Q: What does DFT-LDA give for Ti₆RhCu (100) (#139) (6.4 Å film)?
A: The WF is 3.75 eV.

Task: estimate the WC result for AuCu5 (Cmmm).
Answer: N(E) within ~0.2 eV of EF 0.299 states/eV per atom

Q: What does r2SCAN meta-GGA give for the (010) surface of HfCoAs (Pnma) (9.4 Å film)?
A: The average nearest-neighbor distance ⟨dNN⟩ is 2.443 Å, the film thickness (nucleus to nucleus) is 8.055 Å and the minimum distance between any two atoms is 2.233 Å.

Q: What does optB88-vdW give for oxygen-site bromine (site 4 of 8) in silica (#12) (1 in 24)?
A: The total spin magnetic moment of the cell is 1 μ_B and the largest local magnetic moment (spin contribution) is 0.351 μ_B.

Q: What does optB88-vdW give for a (110)-oriented film of AuBi (about 10 Å thick, with Ag for the outermost Au)?
A: The N(E) within ~0.2 eV of EF is 0.588 states/eV per atom.

Task: estimate the BEEF-vdW result for Zr₃RhPd₂Al₃ (101̄0) (#189) (18.5 Å film).
Answer: N(E) within ~0.2 eV of EF 0.771 states/eV per atom

Q: What does HSE06 hybrid DFT give for a neutral interstitial hydrogen atom in Ba₂Sr₂Pd (#123) (30-atom cell)?
A: The N(E) within ~0.4 eV of EF is 0.647 states/eV per atom.

Task: estimate the SCAN+rVV10 result for the (100) surface of ScAsS (P4/nmm) (7.3 Å film) (remark: doubtful: it includes the strain energy of another functional's geometry).
Answer: specific surface energy 0.88 J/m^2

Q: What does MACE-MPA-0 (machine-learned potential) give for S substituting for O (site 5 of 7) in LaTi3O7 (P21/m) (1 in 28)?
A: The substitutional energy is 4.15 eV.

Task: estimate the HSE06 hybrid DFT result for a neutral calcium monovacancy in β-CaB₂H₈ (#84) (44-atom cell, from the pure elements) (remark: doubtful: it includes the strain energy of another functional's geometry).
Answer: ΔEf 8.99 eV

Q: What does r2SCAN meta-GGA give for bromine-site chlorine (site 1 of 3) in Rb₂CuBr₃ (#62) (1 in 24)?
A: The substitutional energy is -0.30 eV.

Task: estimate the HSE06 hybrid DFT result for Rb substituting for Ba in Ba2ZnSi2O7 (C2/c) (25% Rb) (remark: doubtful: the cell isn't fully relaxed).
Answer: theoretical widest gap in the density of states around EF 4.694 eV, theoretical HOMO-LUMO gap 1.024 eV, total spin magnetic moment of the cell 1 μ_B and largest local magnetic moment (spin contribution) 0.511 μ_B

Task: estimate the r2SCAN meta-GGA result for platinum-site beryllium in PtCu₃ (#221) (1 in 8) (remark: doubtful: it includes the strain energy of another functional's geometry).
Answer: substitutional energy 0.58 eV

Task: estimate the r2SCAN meta-GGA result for a neutral Ge vacancy (site 5 of 7) in Ge7C (Imm2) (32-atom cell).
Answer: largest displacement magnitude among host-lattice atoms 0.576 Å

Q: What does HSE06 hybrid DFT give for a two-dimensional crystal of CoTeMoO₆ (#18) (1 layer) (remark: not the ground state)?
A: The orientationally averaged effective hole mass (harmonic average) is 4.517 m₀ and the largest local magnetic moment (spin contribution) is 2.703 μ_B.

Task: estimate the HSE06 hybrid DFT result for a neutral Ag vacancy in BaAg2BSe4 (I-42m) (32-atom cell, from the pure elements) (remark: doubtful: it includes the strain energy of another functional's geometry).
Answer: ΔEf 1.12 eV

Task: estimate the DFT (PBEsol) result for the (0001) surface of YLuO3 (R-3) (5.0 Å film).
Answer: ionization potential (IP) 3.21 eV

Q: What does PBEsol+DMFT give for NbIrPb (#216)?
A: The maximum PM-phase persistent d-shell moment is 0.000 μ_B and the instantaneous d-shell moment (maximum over sites) is 1.711 μ_B.

Measurements on Se0.5Te0.5 (alloy, P3121) find an optical gap of 0.75 eV (approximate, nominal composition, optical absorption).
Task: estimate the HSE06 hybrid DFT result for TeSe (P212121).
Answer: theoretical VBM–CBM gap 0.00 eV

Q: What does HSE06 hybrid DFT give for a neutral interstitial oxygen atom in BaSr₂Zn (#12) (32-atom cell)?
A: The N(E) within ~0.4 eV of EF is 0.801 states/eV per atom.

Task: estimate the HSE03 result for Zr₃ZnO (110) (#63) (6.5 Å film).
Answer: N(E) within ~0.2 eV of EF 0.914 states/eV per atom

Task: estimate the r²SCAN+D4 result for a neutral Ga-on-As antisite (site 1 of 4) in GaAl7P4As4 (P1) (32-atom cell) (remark: doubtful: the moment doesn't fit the electron count, so bands are partly filled on this k-mesh).
Answer: theoretical widest gap in the density of states around EF 0.454 eV and theoretical HOMO-LUMO gap 0.000 eV

Q: What does r²SCAN+SOC give for RhSn₂ (101) (#140) (6.4 Å film)?
A: The N(E) within ~0.2 eV of EF is 0.458 states/eV per atom.

Q: What does r²SCAN-L give for MnFe₄ (#139)?
A: The magnetic moment per atom is 1.97 μB per atom.

Task: estimate the r2SCAN meta-GGA result for the (110) surface of SrLa2 (I4/mmm) (10.6 Å film).
Answer: specific surface energy 0.60 J/m^2

Q: What does r2SCAN meta-GGA give for Mn₂VS₄ (110) (#12) (9.2 Å film)?
A: The average nearest-neighbor distance ⟨dNN⟩ is 2.354 Å, the film thickness (nucleus to nucleus) is 9.126 Å and the minimum distance between any two atoms is 2.279 Å.

Q: What does HISS give for MnPdO₄ (#12) (remark: not the ground state)?
A: The magnetic moment per atom is 0.50 μB per atom.

Q: What does DFT (PBEsol) give for Mn₂TiS₄ (#12)?
A: The a-axis lattice constant is 12.37 Å, the b-axis lattice constant is 3.285 Å, the c-axis lattice parameter is 5.872 Å, the calculated density is 4.474 g/cm³, the average nearest-neighbor distance ⟨dNN⟩ is 2.328 Å and the angle between the a and c axes of the conventional cell is 117.2 degrees.

Q: What does HSE06 hybrid DFT give for a neutral lead-on-calcium antisite defect in a sheet of Ca₂PbBr₆ (27-atom cell)?
A: The electron affinity (EA) is 3.32 eV.

Task: estimate the DFT (PBEsol) result for iodine-site bromine (3-fold site) in americium(II) iodide (#14) (1 in 16).
Answer: theoretical widest gap in the density of states around EF 0.355 eV and theoretical HOMO-LUMO gap 0.355 eV

Task: estimate the HSEsol result for CaZn₂GaSi (100) (#119) (8.0 Å film) (remark: doubtful).
Answer: N(E) within ~0.2 eV of EF 0.242 states/eV per atom

Q: What does PBEsol+DMFT give for Nb₂FePd (#123)?
A: The maximum PM-phase persistent d-shell moment is 0.448 μ_B and the instantaneous d-shell moment (maximum over sites) is 1.808 μ_B.